formula  system  theory  remark  result
polar orthorhombic (Pca21) ZrO2 with Al on 6.25% of the cation sites and Ta on 6.25% of the cation sites  (001) film at -2% biaxial strain, one quasi-random Zr28Al2Ta2O64 cell, single domain, axis 1 the long one and 3 along the polarization as counted from fluorite  LDA  not checked against measurements  elastic tensor component C44 86 GPa; elastic tensor component C55 92 GPa; elastic tensor component C66 132 GPa
gas-phase dissociative electron attachment e⁻ + n-C4H10 → CH3CHCH2CH3⁻ + H  parent molecule: butane  ωB97M-V//ωB97X-D3(BJ)  not checked against measurements  0 K thermochemical limit for the reaction 4.32 eV
an isolated pair of neutral Se and Tl atoms  lowest electronic state found, the interaction energy over the bare nuclei's repulsion  scalar-relativistic r2SCAN  not checked against measurements  screening function at an interatomic distance of 0.8 Å 0.0124; screening function at an interatomic distance of 0.9 Å 0.00854; screening function at an interatomic distance of 1 Å 0.00587
pristine tungsten (110) substrate  surface W atom (bonded to H and 10 W, and to C of the adsorbate; level with the adsorbate-free surface's top heavy atom; one of 3 alike) beside reacted GaMe3 (split into CH3Ga (on W) and 2 × CH3 (on W)), coverage 0.88 per nm²  r2SCAN ΔSCF on r2SCAN+rVV10 geometries  its lab check passed, but had no case like this; other products may be lower  W 4f7/2 binding energy (referenced to the Fermi level, calibrated to one measured line) 31.25 eV; E_B(W 4f7/2) − E_B(substrate W 4f7/2) -0.14 eV; W 4f7/2 BE shift from the substrate line (initial-state part only) 0.03 eV; final-state relaxation term in BE(W 4f7/2) − BE(substrate W 4f7/2) -0.17 eV
amorphous phase of In-Ga-Zn-O with 3:1:1 cation stoichiometry  O atom (bonded to 3 In and 1 Zn; 3.55 Å from the defect) at interstitial H (charge -1; as a hydroxyl; nearest metals In at 2.5 Å, Zn at 2.7 Å, In at 2.7 Å, In at 2.8 Å and In at 3.1 Å)  LAK on r2SCAN geometries  such values missed their lab check; a learned potential made the glass; it may ionize in a larger cell; metals trap two of the electrons, and in HSE06 such forms are almost never as stable as charge +1; includes a lasting rearrangement of the glass  C_Q (e²qQ/h) of ¹⁷O 2.54 MHz
amorphous InGaZnO₄ quenched at 3 K/ps  In atom (neighbours O at 2.03, 2.11, 2.17 and 2.23 Å; H at 2.02 Å; nearest metal In at 3.14 Å; 2.02 Å from the defect) at an O vacancy holding one H (charge +1; as H on metal; the missing O was bonded to 3 In; nearest metals In at 2.1 Å, In at 2.1 Å, In at 2.2 Å, Zn at 2.9 Å and Ga at 3.4 Å)  LAK ΔSCF on r2SCAN geometries  not checked against measurements; a learned potential made the glass; without the cell's charged background, about 0.2 eV higher per unit of positive charge  indium 3d core-level binding energy minus its mean value in the film without defects 0.71 eV
hydrolytic Si–N scission mediated by aqueous H₃PO₄ in a Si(NH₂)₂F-NHSiH₃ cluster representing silicon nitride  3 further explicit waters, etchant at 1 mol/L, associative path  LC-ωPBE-D3(BJ)/SMD//B3LYP-D4  this method missed its lab check  free energy of adduct intermediate IM3 with respect to the isolated reactants at 25 °C -59.9 kJ mol⁻¹; G(TS4) − G(separated reactants) at 25 °C (TS4 involving 2 H transfers) -59.9 kJ mol⁻¹; ΔG(separated reactants → adduct Int4) at 25 °C -70.7 kJ mol⁻¹; relative Gibbs energy of transition state 5 (Si–O scission, 25 °C, separated reactants = 0) -4.2 kJ mol⁻¹; Gibbs energy change from the separated reactants to the fifth intermediate (adduct) at 25 °C -53.2 kJ mol⁻¹; Gibbs energy of the sixth transition state relative to the separated reactants (Si-O forms, 25 °C) -12.7 kJ/mol
nitrogen substituting for oxygen in amorphous indium zinc oxide with In:Zn = 1:2  -  r2SCAN  a learned potential made the glass; not checked against measurements, and a related check on crystals missed; a single hole may be bound too weakly  standard deviation of the (+1/0) charge transition level over sites 0.29 eV; standard deviation of the (0/-1) charge transition level over sites 0.26 eV; standard deviation of ε(+1/0) − E_VBM across sites 0.32 eV; standard deviation of ε(0/-1) − E_VBM across sites 0.29 eV
amorphous phase of In-Ga-Zn-O with 1:1:4 cation stoichiometry  In atom (with a share of the trapped electrons; neighbours O at 2.10, 2.20, 2.30 and 2.42 Å; nearest metal Zn at 2.58 Å; 3.84 Å from the defect) at interstitial H (charge -1; as a hydroxyl; nearest metals Zn at 2.4 Å, Zn at 2.5 Å, Ga at 2.5 Å, Ga at 2.8 Å and In at 3.2 Å)  LAK ΔSCF on r2SCAN geometries  not checked against measurements; a learned potential made the glass; it may ionize in a larger cell; metals trap two of the electrons, and in HSE06 such forms are almost never as stable as charge +1; includes a lasting rearrangement of the glass; without the cell's charged background, about 0.2 eV higher per unit of positive charge  indium 3d core-level binding energy minus its mean value in the film without defects -0.51 eV
wurtzite AlN with Mg on 16.7% of the cation sites and Ta on 8.33% of the cation sites  (0001) film at 0% biaxial strain, one quasi-random Al36Mg8Ta4N48 cell, lowest unconstrained path found for polarization reversal in 48 formula units  r2SCAN  not checked against measurements  ferroelectric switching barrier 78.8 meV per formula unit
SiMe3F adsorbed on Si(111), with one H on each top Si atom  coverage 0.87 per nm², intact  r2SCAN+rVV10  -  net atoms-in-molecules (Bader) charge on the adsorbate -0.02 e; E_vac(after adsorption) − E_vac(before adsorption) 0.50 eV
Hf(NEtMe)4 adsorbed on fluorinated wurtzite ZnO(10-10), with 11.9 F per nm²  coverage 0.50 per nm², intact  r2SCAN+rVV10  the surface is metastable, as it has a lower form; a bond of the surface opens  surface distortion energy 2.11 eV; E_def(adsorbate) 1.53 eV; interaction term of the adsorption energy, with adsorbate and surface in their deformed geometries -6.61 eV; adsorption energy contribution from nonlocal vdW correlation -1.00 eV
one added water molecule (whole or as two hydroxyls) in amorphous In-Zn oxide (In:Zn = 1:3)  -  r2SCAN  a learned potential made the glass; not checked against measurements, and a related check on crystals missed; the sites that gave a value needn't be typical  standard deviation over sites beside voids of the energy as two hydroxyls less that as the whole molecule 0.23 eV
monoclinic (P21/c) ZrO₂ with Ta on 12.5% of cation sites and N on 6.25% of anion sites  stress-free, one quasi-random Zr28Ta4O60N4 cell  r2SCAN  not checked against measurements  shortest pseudocubic lattice parameter 5.134 Å; b_pc (a_pc ≤ b_pc ≤ c_pc) 5.191 Å; longest pseudocubic axis 5.326 Å
amorphous SiO2 with 4.1 OH per nm²  O atom (in Cl2HOSi; bonded to H and Si; donating an H bond to O) of the adsorbed product of the step O-SiCl3* + H2O → O-SiCl2(OH)* + HCl (earlier: SiCl4 binds at O-H and loses Cl as HCl), coverage 0.69 per nm²  PBEsol ΔSCF on r2SCAN+rVV10 geometries  not checked against measurements; one small patch, and a learned potential made the glass; the surface is metastable, as it has a lower form; the product may have lower forms  XPS chemical shift of O 1s vs. O bonded to 2 H in H₂O(g) -1.65 eV
W_3/ML-MoSe₂ (ML = monolayer)  unreacted with the surface  rev-vdW-DF2  the same calculation in r2SCAN+rVV10 missed its lab check; rests on an intact structure that is metastable against reacting with the surface; the flat form isn't level  energy of the heaped or upright form less the flat-lying form 0.08 eV